Relaxed structures from a DFT study of these cases:
- interstitial Cl in HfC (Fm-3m)
- a neutral C vacancy in HfC (Fm-3m)
- Cl trapped at a vacancy of C in HfC (Fm-3m)
- a neutral Hf vacancy in HfC (Fm-3m); reconstructed, with host C displaced off the lattice sites
- Cl trapped at a vacancy of Hf in HfC (Fm-3m)
- Cl migration by the interstitial mechanism in HfC (Fm-3m); at rest Cl takes a site of C and pushes that atom out

They can include metastable forms, forms that only their symmetry keeps from distorting, and reference structures, such as a clean host or a free molecule. Many lattices were held, and may come from another functional. Learned potentials proposed many of the starting structures, and made any amorphous part.

A supercell (64 C, 1 Cl and 64 Hf atoms), relaxed in r2SCAN:
129
Lattice="0 9.2662 9.2662 9.2662 0 9.2662 9.2662 9.2662 0" pbc="T T T"
Cl 2.326 2.331 2.317
Hf 4.87 2.651 2.329
Hf 7.018 4.713 2.319
C 4.619 4.774 2.315
C 6.961 6.966 2.317
C 9.289 9.264 2.318
C 4.634 2.361 4.64
C 2.315 4.639 4.629
Hf 9.27 4.635 4.644
C 6.96 4.654 4.639
C 9.27 6.948 4.639
C 4.634 6.97 4.644
Hf 6.959 6.962 4.646
Hf 4.635 9.266 4.641
C 6.954 9.266 4.641
Hf 9.268 9.264 4.638
C 11.596 9.267 4.615
C 9.279 11.581 4.627
Hf 9.267 13.899 4.636
Hf 6.973 2.336 4.653
Hf 4.638 4.686 4.666
Hf 13.9 9.268 4.695
Hf 6.939 11.574 4.653
Hf 11.589 11.6 4.823
C 6.953 2.315 6.947
Hf 11.578 4.646 6.935
C 11.581 6.949 6.948
Hf 6.957 9.262 6.949
C 13.901 9.264 6.938
Hf 4.649 11.584 6.937
Hf 6.955 13.903 6.949
Hf 4.652 2.321 6.964
C 4.636 4.634 6.952
Hf 6.958 4.639 6.952
C 9.267 4.633 6.95
C 2.315 6.949 6.952
Hf 4.638 6.949 6.954
C 6.952 6.951 6.956
Hf 9.263 6.95 6.952
C 4.636 9.266 6.961
C 9.265 9.265 6.954
Hf 11.578 9.253 6.969
C 6.953 11.582 6.953
Hf 9.253 11.582 6.967
C 11.582 11.579 6.968
C 9.266 13.899 6.95
Hf 11.579 13.915 6.966
Hf 6.939 2.308 9.244
Hf 13.901 4.681 9.241
Hf 11.574 6.977 9.248
Hf 4.632 9.263 9.203
Hf 13.902 13.858 9.242
Hf 11.582 16.174 9.241
C 9.279 2.314 9.273
C 6.953 4.619 9.262
Hf 9.268 4.633 9.264
C 11.581 4.638 9.27
C 4.633 6.908 9.254
Hf 6.948 6.933 9.263
C 9.261 6.953 9.266
C 13.9 6.969 9.255
C 2.33 9.266 9.285
C 6.934 9.267 9.282
Hf 9.262 9.265 9.261
C 11.576 9.264 9.26
Hf 13.901 9.266 9.258
C 16.219 9.265 9.26
C 4.633 11.628 9.26
Hf 6.97 11.601 9.252
C 9.263 11.582 9.263
Hf 11.578 11.574 9.273
C 13.901 11.566 9.256
C 6.959 13.919 9.26
Hf 9.268 13.899 9.256
C 11.579 13.882 9.26
C 9.27 16.214 9.261
C 9.278 4.621 11.583
Hf 11.576 4.853 11.587
C 6.958 6.908 11.584
Hf 9.241 6.967 11.583
C 11.573 6.99 11.582
Hf 13.908 7.014 11.585
C 4.646 8.669 11.584
Hf 7.005 9.26 11.584
C 9.248 9.264 11.583
Hf 11.57 9.281 11.584
C 13.902 9.265 11.583
Hf 16.201 9.258 11.582
C 4.545 9.913 11.577
Hf 13.884 11.543 11.582
C 6.99 11.627 11.582
Hf 9.28 11.584 11.585
C 11.575 11.563 11.583
C 16.203 11.564 11.584
Hf 18.348 11.584 11.579
Hf 11.565 13.844 11.581
C 13.903 13.761 11.584
C 9.27 13.899 11.583
Hf 16.216 13.874 11.582
Hf 13.904 15.917 11.581
C 11.57 16.146 11.584
Hf 9.255 16.192 11.581
Hf 11.514 18.297 11.577
C 9.26 6.952 13.901
Hf 11.575 6.977 13.92
C 6.933 9.267 13.884
Hf 9.262 9.264 13.906
C 11.576 9.265 13.905
C 9.264 11.581 13.902
Hf 11.576 11.572 13.893
C 13.902 11.567 13.911
C 11.58 13.883 13.907
Hf 13.901 13.857 13.923
C 16.218 13.884 13.904
Hf 11.584 16.176 13.921
C 13.899 16.173 13.911
Hf 16.212 16.199 13.902
Hf 11.575 9.249 16.196
Hf 6.956 9.262 16.216
C 9.265 9.264 16.213
Hf 9.252 11.581 16.199
C 11.584 11.581 16.198
C 13.902 13.9 16.214
Hf 13.903 16.215 16.213
C 16.218 16.217 16.211
Hf 18.527 16.214 16.212
Hf 11.581 11.592 18.343
Hf 9.265 9.26 18.523
Hf 16.223 16.225 18.52

A supercell (64 C, 1 Cl and 64 Hf atoms), relaxed in r2SCAN:
129
Lattice="0 9.2662 9.2662 9.2662 0 9.2662 9.2662 9.2662 0" pbc="T T T"
Hf 6.959 6.958 0.004
Cl 2.33 2.284 2.301
C 4.632 4.622 2.31
Hf 4.646 6.958 2.312
C 6.971 6.964 2.323
C 9.484 9.301 2.467
C 10.449 9.304 3.449
C 11.433 9.299 4.414
C 4.607 2.302 4.615
C 2.313 4.612 4.625
Hf 4.639 4.63 4.631
C 6.947 4.626 4.634
Hf 9.261 4.63 4.637
C 4.626 6.94 4.625
Hf 6.926 6.923 4.643
C 9.244 6.944 4.656
C 6.867 9.264 4.652
C 9.23 11.604 4.669
Hf 11.559 11.659 4.834
Hf 8.995 9.277 4.902
C 6.95 2.308 6.95
C 4.634 4.622 6.943
C 2.317 6.938 6.931
Hf 4.64 6.93 6.938
C 11.576 6.963 6.929
Hf 13.894 6.959 6.938
C 4.63 9.263 6.933
C 13.872 9.264 6.92
Hf 2.32 4.648 6.967
Hf 6.95 4.623 6.951
C 9.264 4.625 6.951
C 6.942 6.937 6.957
Hf 9.255 6.924 6.973
Hf 6.899 9.26 7
C 9.248 9.264 7.031
Hf 11.561 9.255 7.028
C 6.935 11.595 6.964
Hf 9.236 11.612 7
C 11.574 11.574 6.965
Hf 13.913 11.571 6.957
C 9.259 13.909 6.96
Hf 2.332 6.879 9.198
C 4.656 6.928 9.244
C 2.347 9.265 9.171
Hf 4.703 9.262 9.197
C 11.591 9.261 9.247
C 9.284 2.302 9.29
Hf 4.648 4.615 9.253
C 6.956 4.622 9.265
Hf 9.269 4.628 9.264
C 11.589 4.623 9.268
Hf 6.962 6.93 9.261
C 9.273 6.939 9.272
Hf 11.587 6.957 9.252
C 13.906 6.954 9.26
C 6.967 9.263 9.269
Hf 9.265 9.263 9.294
Hf 13.901 9.261 9.264
C 16.246 9.265 9.294
C 4.64 11.587 9.259
Hf 6.974 11.597 9.256
C 9.269 11.589 9.277
Hf 11.588 11.584 9.284
C 13.906 11.572 9.259
Hf 16.208 11.57 9.254
C 6.957 13.908 9.27
Hf 9.264 13.899 9.265
C 11.589 13.884 9.253
C 9.279 16.223 9.277
Hf 2.626 9.004 11.277
C 11.626 16.159 11.539
Hf 6.932 4.649 11.582
C 9.276 4.611 11.586
Hf 11.591 4.816 11.575
Hf 4.703 6.879 11.566
C 6.969 6.938 11.582
Hf 9.261 6.966 11.585
C 11.59 6.963 11.575
Hf 7.005 9.25 11.579
C 4.729 9.265 11.553
C 9.281 9.262 11.591
Hf 11.584 9.276 11.581
C 13.918 9.259 11.574
Hf 16.135 9.254 11.605
Hf 4.849 11.59 11.571
C 6.987 11.59 11.584
Hf 9.287 11.582 11.587
C 11.588 11.578 11.578
Hf 13.881 11.585 11.578
C 16.2 11.573 11.592
Hf 18.328 11.657 11.612
Hf 6.975 13.913 11.581
C 9.27 13.913 11.583
Hf 11.595 13.872 11.572
C 13.91 13.883 11.576
Hf 9.281 16.157 11.59
C 9.263 6.95 13.902
Hf 11.581 6.966 13.903
Hf 4.696 9.264 13.869
C 6.938 9.265 13.902
Hf 9.268 9.263 13.897
C 11.575 9.263 13.885
Hf 13.87 9.264 13.9
Hf 6.976 11.585 13.913
C 9.264 11.584 13.902
Hf 11.578 11.582 13.878
C 13.888 11.59 13.896
Hf 16.163 11.612 13.929
C 11.582 13.914 13.893
Hf 13.899 13.901 13.9
C 16.205 13.909 13.906
Hf 18.519 13.914 13.914
Hf 11.572 16.159 13.883
C 13.89 16.223 13.887
Hf 16.222 16.21 13.905
Hf 11.586 9.249 16.162
Hf 6.955 9.259 16.21
C 9.264 9.264 16.228
Hf 9.251 11.585 16.191
C 11.582 11.59 16.178
Hf 13.909 11.597 16.192
Hf 11.584 13.913 16.192
C 13.895 13.908 16.208
Hf 16.208 13.916 16.223
C 16.214 16.223 16.218
Hf 18.526 16.21 16.209
Hf 11.595 11.587 18.318
Hf 9.294 9.263 18.471
Hf 13.905 13.905 18.527

A supercell (63 C, 1 Cl and 64 Hf atoms), relaxed in r2SCAN:
128
Lattice="0 9.2662 9.2662 9.2662 0 9.2662 9.2662 9.2662 0" pbc="T T T"
Hf 4.633 4.633 -0.001
Cl 2.316 2.316 2.317
C 4.626 4.626 2.317
Hf 6.968 4.649 2.318
C 6.949 6.949 2.317
Hf 4.65 6.968 2.318
C 9.272 9.272 2.317
Hf 4.633 -0.001 4.633
C 4.626 2.316 4.627
Hf 6.968 2.317 4.65
Hf -0.001 4.633 4.633
C 2.316 4.626 4.627
Hf 4.636 4.636 4.636
C 6.952 4.633 4.634
Hf 9.264 4.634 4.635
C 9.265 6.947 4.635
Hf 2.317 6.968 4.65
C 4.634 6.951 4.634
Hf 6.951 6.95 4.638
Hf 4.634 9.264 4.635
C 6.947 9.264 4.635
Hf 9.266 9.266 4.634
C 11.582 9.272 4.627
C 9.272 11.582 4.627
Hf 11.586 11.586 4.827
C 6.949 2.316 6.95
C 9.265 4.634 6.948
C 2.316 6.949 6.95
C 11.582 6.949 6.95
C 4.634 9.264 6.948
C 6.949 11.582 6.95
C 4.634 4.633 6.952
Hf 6.951 4.638 6.951
C 6.95 6.949 6.95
Hf 9.263 6.95 6.951
Hf 4.638 6.95 6.951
Hf 6.95 9.263 6.951
C 9.265 9.265 6.952
Hf 11.583 9.252 6.969
C 13.9 9.264 6.952
Hf 9.252 11.583 6.969
C 11.581 11.581 6.974
Hf 13.916 11.583 6.969
C 9.264 13.9 6.952
Hf 11.583 13.915 6.969
Hf 16.197 11.581 9.25
Hf 11.582 16.196 9.25
C 9.272 2.316 9.273
Hf 4.634 4.634 9.265
C 6.947 4.634 9.265
Hf 9.266 4.633 9.266
C 11.582 4.626 9.273
C 4.634 6.947 9.265
Hf 6.95 6.95 9.263
C 9.265 6.952 9.265
Hf 11.583 6.968 9.253
C 13.9 6.951 9.265
C 2.316 9.272 9.273
Hf 4.634 9.266 9.266
C 6.952 9.265 9.266
Hf 9.266 9.265 9.266
C 11.582 9.264 9.265
Hf 13.9 9.264 9.265
C 16.213 9.265 9.265
C 4.626 11.582 9.273
Hf 6.968 11.583 9.253
C 9.265 11.582 9.265
Hf 11.584 11.584 9.281
C 13.899 11.582 9.266
C 6.951 13.9 9.265
Hf 9.264 13.9 9.265
C 11.582 13.899 9.266
C 9.265 16.213 9.265
C 9.272 4.626 11.583
Hf 11.586 4.826 11.587
C 6.949 6.949 11.583
Hf 9.252 6.968 11.584
C 11.581 6.973 11.582
Hf 16.197 9.249 11.582
C 4.626 9.272 11.583
Hf 6.968 9.252 11.584
C 9.265 9.264 11.583
Hf 11.584 9.28 11.584
C 13.899 9.265 11.583
Hf 4.826 11.586 11.587
C 6.973 11.581 11.582
Hf 9.28 11.584 11.584
C 11.582 11.582 11.583
Hf 13.885 11.581 11.582
C 16.192 11.584 11.584
Hf 18.339 11.578 11.579
C 9.265 13.899 11.583
Hf 11.581 13.884 11.582
C 13.9 13.9 11.583
Hf 16.197 13.912 11.582
Hf 9.249 16.196 11.582
C 11.584 16.191 11.584
Hf 13.912 16.196 11.582
Hf 11.579 18.339 11.579
C 9.264 6.951 13.901
C 6.951 9.264 13.901
Hf 9.264 9.264 13.901
C 11.582 9.265 13.9
C 9.265 11.582 13.9
Hf 11.581 11.581 13.885
C 13.9 11.582 13.901
Hf 16.197 11.581 13.913
C 11.582 13.9 13.901
Hf 13.899 13.899 13.9
C 16.213 13.9 13.9
Hf 11.582 16.196 13.913
C 13.9 16.213 13.9
Hf 16.215 16.215 13.902
Hf 11.582 9.249 16.197
C 9.265 9.265 16.214
Hf 9.249 11.581 16.197
C 11.584 11.584 16.192
Hf 13.912 11.581 16.197
Hf 11.582 13.912 16.197
C 13.9 13.9 16.213
Hf 16.215 13.902 16.215
Hf 13.902 16.215 16.215
C 16.215 16.215 16.216
Hf 18.527 16.214 16.215
Hf 16.214 18.527 16.215
Hf 11.579 11.579 18.339
Hf 16.214 16.214 18.528
Hf 18.529 18.529 18.53

A supercell (64 C, 1 Cl and 63 Hf atoms), relaxed in r2SCAN:
128
Lattice="0 9.2662 9.2662 9.2662 0 9.2662 9.2662 9.2662 0" pbc="T T T"
C 8.37 9.118 0.895
C 9.125 9.28 2.016
C 2.295 2.304 2.301
Hf 2.323 4.631 2.313
C 4.631 4.625 2.318
Hf 6.943 4.623 2.32
Hf 4.626 6.932 2.32
C 6.929 6.928 2.338
Hf 9.25 11.65 2.487
C 4.633 2.311 4.632
C 2.315 4.633 4.637
Hf 4.628 4.628 4.639
C 6.947 4.627 4.635
Hf 2.316 6.946 4.633
C 4.621 6.944 4.645
Hf 6.944 6.932 4.639
C 9.262 6.964 4.615
Hf 11.575 6.96 4.614
C 11.559 9.265 4.611
C 9.259 11.566 4.634
Hf 11.593 11.57 4.636
Hf 0.003 4.667 4.668
Hf 9.258 9.249 4.689
Hf 4.581 9.262 4.685
C 6.951 9.267 4.655
Hf 2.317 4.632 6.949
Hf 6.952 4.629 6.944
Hf 9.271 6.949 6.933
C 11.588 6.953 6.944
C 4.649 9.264 6.94
C 9.271 9.261 6.921
Hf 11.592 9.26 6.939
Hf 4.653 11.587 6.939
C 11.586 11.578 6.944
Hf 13.897 11.569 6.94
Hf 6.955 13.9 6.949
C 9.27 13.889 6.938
C 6.965 2.305 6.97
C 4.629 4.634 6.951
C 9.27 4.627 6.953
Hf 4.632 6.947 6.951
C 6.952 6.944 6.952
Hf 0.005 6.984 6.978
C 2.301 6.968 6.965
Hf 13.915 6.959 6.954
Hf 6.949 9.261 6.964
C 13.921 9.265 6.974
C 6.952 11.586 6.951
Hf 9.274 11.586 6.96
Cl 9.283 2.187 9.25
C 6.96 4.61 9.267
C 11.58 4.626 9.262
Hf 4.597 4.668 9.263
Hf 9.277 4.767 9.257
C 4.647 6.939 9.265
Hf 11.598 6.95 9.26
Hf 2.283 6.986 9.257
Hf 6.943 6.958 9.264
C 9.273 6.95 9.259
C 13.919 6.964 9.27
Hf 13.843 9.247 9.273
C 2.45 9.293 9.268
Hf 4.672 9.25 9.261
C 6.97 9.259 9.264
Hf 9.274 9.266 9.259
C 11.611 9.261 9.261
Hf 2.509 11.56 9.262
C 4.674 11.59 9.263
Hf 6.966 11.579 9.265
C 9.275 11.566 9.257
Hf 11.571 11.586 9.258
C 13.898 11.568 9.272
Hf 16.046 11.648 9.284
Hf 4.659 13.904 9.263
C 6.947 13.892 9.264
Hf 9.269 13.874 9.26
C 11.594 13.889 9.262
C 9.265 16.088 9.266
Hf 7.001 16.162 9.278
C 16.515 9.276 9.406
Hf 2.358 9.272 11.511
Hf 9.249 16.164 11.526
C 9.263 4.611 11.57
Hf 4.634 6.949 11.58
C 6.947 6.949 11.584
C 11.58 6.943 11.581
Hf 9.268 6.957 11.589
C 4.63 9.263 11.588
Hf 6.952 9.26 11.58
C 9.267 9.261 11.562
Hf 11.568 9.26 11.583
C 13.876 9.266 11.581
Hf 4.659 11.584 11.595
C 6.948 11.577 11.584
Hf 9.265 11.577 11.564
C 11.581 11.585 11.579
Hf 13.864 11.601 11.601
C 16.196 11.601 11.601
C 9.267 13.892 11.585
Hf 11.579 13.9 11.575
C 13.887 13.911 11.586
Hf 16.205 13.911 11.593
C 11.556 16.238 11.561
Hf 16.048 9.28 11.751
Hf 6.951 6.948 13.895
C 9.267 6.939 13.886
Hf 9.271 9.247 13.859
Hf 4.642 9.26 13.888
C 6.943 9.264 13.901
C 11.592 9.264 13.882
Hf 6.936 11.581 13.873
C 9.268 11.591 13.858
Hf 11.591 11.586 13.878
C 13.889 11.592 13.909
Hf 16.197 11.603 13.933
Hf 9.266 13.903 13.87
C 11.58 13.906 13.891
Hf 13.893 13.913 13.903
C 16.212 13.911 13.909
C 13.899 16.224 13.9
Hf 9.269 11.555 16.021
C 9.264 9.293 16.084
Hf 7.02 9.268 16.172
C 11.577 11.58 16.221
Hf 11.585 13.898 16.211
C 13.906 13.907 16.217
C 16.238 16.239 16.242
Hf 11.545 9.275 16.252

A supercell (64 C, 1 Cl and 63 Hf atoms), relaxed in r2SCAN:
128
Lattice="0 9.2662 9.2662 9.2662 0 9.2662 9.2662 9.2662 0" pbc="T T T"
Cl 9.28 9.253 2.109
C 2.296 2.304 2.298
C 4.631 4.634 2.313
C 6.962 6.968 2.3
Hf 2.318 2.317 4.626
C 4.623 2.321 4.623
Hf 6.941 2.324 4.634
C 2.309 4.64 4.636
Hf 4.622 4.644 4.629
C 6.944 4.641 4.624
Hf 6.95 6.949 4.625
C 4.625 6.956 4.637
C 9.267 6.955 4.621
C 6.96 9.269 4.598
C 11.577 9.265 4.619
C 9.262 11.569 4.599
Hf 4.608 9.265 4.664
Hf 9.272 9.262 4.748
Hf 9.267 13.923 4.663
Hf 6.897 0.011 6.905
Hf 4.625 2.328 6.938
C 6.907 2.358 6.916
Hf 9.253 2.363 6.908
C 4.619 4.647 6.945
Hf 6.937 4.641 6.938
C 6.949 6.956 6.944
C 4.637 9.266 6.944
C 9.269 9.261 6.945
C 6.95 11.581 6.946
C 11.575 11.583 6.943
Hf 6.947 13.894 6.948
C 9.264 13.894 6.945
C 9.265 4.631 6.956
Hf 9.269 6.945 6.95
C 11.583 6.948 6.952
C 2.29 6.975 6.98
Hf 4.634 6.951 6.952
Hf 2.317 9.274 7.034
Hf 6.948 9.266 6.955
Hf 11.587 9.262 6.951
C 13.9 9.266 6.956
Hf 4.637 11.584 6.95
Hf 9.267 11.585 6.953
Hf 11.581 13.898 6.951
Hf 9.256 16.214 7.029
C 8.592 0.669 8.626
C 9.168 1.981 9.203
Hf 9.26 4.679 9.246
Hf 13.853 9.271 9.243
C 16.551 9.363 9.199
Hf 6.883 2.383 9.257
C 6.957 4.631 9.265
C 11.564 4.618 9.264
Hf 4.607 4.658 9.264
C 4.654 6.933 9.267
C 9.27 6.923 9.267
Hf 11.589 6.942 9.265
Hf 6.95 6.954 9.264
C 13.915 6.968 9.265
C 2.466 9.271 9.291
Hf 4.681 9.262 9.257
C 6.974 9.261 9.264
Hf 9.275 9.257 9.272
C 11.608 9.261 9.266
Hf 2.34 11.528 9.268
C 4.639 11.589 9.264
Hf 6.952 11.579 9.261
C 9.27 11.557 9.266
Hf 11.578 11.581 9.263
C 13.9 11.575 9.265
Hf 9.27 13.85 9.252
Hf 4.641 13.889 9.262
C 6.942 13.891 9.264
C 11.598 13.878 9.267
C 9.261 16.067 9.294
Hf 7.003 16.19 9.264
Hf 11.56 16.237 9.281
Hf 9.269 16.025 11.548
Hf 9.256 2.469 11.601
C 9.261 4.636 11.565
Hf 11.589 4.642 11.574
Hf 6.939 4.651 11.589
Hf 4.658 6.934 11.587
C 6.956 6.949 11.587
C 11.582 6.949 11.587
Hf 13.891 6.944 11.573
Hf 9.272 6.959 11.592
Hf 2.505 9.263 11.555
C 4.676 9.262 11.594
Hf 6.967 9.264 11.581
C 9.272 9.259 11.613
Hf 11.572 9.259 11.592
C 13.898 9.27 11.565
Hf 16.064 9.276 11.6
Hf 4.657 11.598 11.584
C 6.949 11.582 11.58
Hf 9.267 11.563 11.579
C 11.582 11.575 11.586
Hf 13.88 11.593 11.588
C 16.208 11.589 11.582
Hf 6.933 13.874 11.581
C 9.27 13.855 11.596
Hf 11.597 13.872 11.586
C 13.896 13.9 11.587
C 11.578 16.22 11.576
C 9.264 6.968 13.93
Hf 11.568 6.964 13.922
Hf 4.638 9.264 13.895
C 6.96 9.266 13.914
Hf 9.258 9.272 13.878
C 11.563 9.269 13.927
C 9.265 11.574 13.915
Hf 11.581 11.574 13.913
C 13.892 11.582 13.905
Hf 16.212 11.586 13.895
Hf 9.267 13.891 13.894
C 11.582 13.896 13.901
Hf 13.897 13.899 13.905
C 16.216 13.904 13.905
Hf 11.583 16.213 13.892
C 13.902 16.215 13.902
Hf 16.222 16.215 13.912
C 11.572 11.579 16.227
Hf 11.585 13.894 16.221
C 13.899 13.898 16.218
Hf 13.902 16.21 16.219
C 16.218 16.225 16.229
C 9.168 9.356 16.588

A supercell (64 C, 1 Cl and 63 Hf atoms), relaxed in r2SCAN:
128
Lattice="0 9.2662 9.2662 9.2662 0 9.2662 9.2662 9.2662 0" pbc="T T T"
C 8.413 9.264 0.896
C 9.158 9.268 2.028
C 2.297 2.307 2.303
Hf 4.627 2.322 2.314
C 4.63 4.63 2.317
Hf 4.632 6.936 2.317
C 6.942 6.931 2.331
Hf 6.798 9.265 2.469
Hf 11.632 9.271 2.465
Hf 2.313 2.324 4.638
C 4.638 2.311 4.638
C 2.318 4.629 4.63
Hf 4.635 4.626 4.638
C 6.947 4.626 4.639
C 4.625 6.945 4.638
Hf 6.945 6.933 4.64
Hf 11.577 6.946 4.636
C 9.262 6.967 4.611
C 11.562 9.265 4.627
C 9.261 11.565 4.61
C 6.95 9.267 4.653
Hf 9.243 9.268 4.691
Hf 6.954 4.641 6.946
C 9.268 4.659 6.932
Hf 11.587 4.665 6.931
Hf 9.266 6.95 6.942
C 11.59 6.958 6.943
C 9.265 9.266 6.92
Hf 9.266 11.584 6.942
C 11.589 11.574 6.943
Hf 6.951 13.891 6.943
C 9.268 13.873 6.932
Hf 11.587 13.868 6.93
Hf 4.661 2.302 6.96
C 6.979 2.302 6.974
C 4.638 4.625 6.951
Hf 4.62 6.949 6.952
Hf 0.012 6.96 6.961
C 2.306 6.952 6.955
C 6.947 6.951 6.95
C 4.613 9.266 6.961
Hf 6.947 9.267 6.955
Hf 11.594 9.268 6.956
C 13.933 9.267 6.973
C 6.946 11.583 6.95
Hf 7.013 2.37 9.279
C 9.292 2.487 9.269
Hf 11.553 2.506 9.262
Hf 4.647 4.617 9.262
C 6.944 4.65 9.264
Hf 13.913 4.65 9.262
Hf 9.258 4.69 9.258
C 11.596 4.68 9.26
C 4.612 6.961 9.266
Hf 6.949 6.95 9.264
C 9.268 6.975 9.257
Hf 11.588 6.964 9.26
C 13.935 6.968 9.269
Cl 2.049 9.268 9.258
Hf 4.739 9.267 9.26
C 6.937 9.267 9.266
Hf 9.269 9.267 9.258
C 11.615 9.267 9.258
Hf 13.86 9.265 9.273
C 4.611 11.573 9.265
Hf 6.948 11.583 9.263
C 9.268 11.558 9.257
Hf 11.587 11.568 9.258
C 13.934 11.566 9.269
Hf 9.255 13.843 9.256
C 6.945 13.884 9.266
C 11.597 13.854 9.262
C 9.294 16.047 9.269
Hf 11.549 16.027 9.255
Hf 7.009 16.16 9.276
C 16.561 9.264 9.397
Hf 9.26 2.394 11.547
Hf 9.257 16.142 11.542
Hf 6.942 4.651 11.589
C 9.264 4.652 11.588
Hf 11.588 4.663 11.594
C 6.942 6.956 11.584
Hf 9.262 6.956 11.581
C 11.583 6.951 11.578
C 4.59 9.266 11.574
Hf 6.954 9.267 11.585
C 9.261 9.266 11.562
Hf 11.568 9.264 11.566
C 13.888 9.266 11.578
C 6.942 11.577 11.584
Hf 9.261 11.577 11.581
C 11.584 11.583 11.578
Hf 13.898 11.595 11.582
C 16.208 11.602 11.596
Hf 6.941 13.882 11.588
C 9.266 13.88 11.589
Hf 11.585 13.869 11.591
C 13.896 13.902 11.583
C 11.565 16.226 11.57
Hf 13.891 16.214 11.579
Hf 9.263 4.647 13.901
Hf 6.952 6.948 13.894
C 9.265 6.937 13.885
Hf 11.58 6.931 13.878
Hf 4.666 9.267 13.925
C 6.945 9.267 13.905
Hf 9.254 9.266 13.855
C 11.587 9.268 13.861
Hf 13.866 9.266 13.919
Hf 6.954 11.585 13.896
C 9.264 11.595 13.885
Hf 11.579 11.599 13.877
C 13.89 11.588 13.904
Hf 16.21 11.599 13.906
Hf 9.263 13.887 13.901
C 11.584 13.903 13.896
Hf 13.899 13.908 13.903
C 16.213 13.907 13.904
C 13.905 16.221 13.905
Hf 11.534 9.263 16.035
C 9.291 9.265 16.083
Hf 7.046 9.265 16.189
Hf 9.281 11.572 16.229
C 11.572 11.582 16.221
Hf 13.885 11.584 16.218
C 13.904 13.908 16.216
Hf 13.926 16.231 16.225
C 16.246 16.232 16.242
